First-principles data

r²SCAN+U gives FeAlF6 in P-31c, no. 163 a mean atomic volume of 11.0 Å^3/atom.

r2SCAN gives CaRuPdSi2 in I-4m2 a PDOS(E_F) of calcium 3d orbitals per eV per atom of Ca of 0.24, a PDOS(E_F) of ruthenium 4d orbitals per eV per atom of Ru of 0.48, a PDOS(E_F) of palladium 4d orbitals per eV per atom of Pd of 0.11 and a PDOS(E_F) of silicon 3p orbitals per eV per atom of Si of 0.21.

r²SCAN+rVV10 predicts that LaYAg2Bi4 in P4mm has an ε′(633 nm) of 5.0 and an imaginary part of the dielectric constant at a wavelength of 633 nm of 22.

r2SCAN gives HfCuIn2 in P4/mmm, no. 123 an ε_2^inter(3 eV) of 15 and an ε_2^inter(5 eV) of 13.